First-principles data

We ran r2SCAN+rVV10 on isopropoxodimethylaluminium adsorbed on clean Cu(111) (0.88 nm² cell) and found that its shortest distance from the molecule's O to the surface's Cu is 2.02 Å, its shortest distance from the molecule's Al to the surface's Cu is 2.65 Å, its elongation of the molecule's most stretched Al-O bond on adsorption is 6 % and its net Bader charge of the adsorbed molecule is 0.03 e.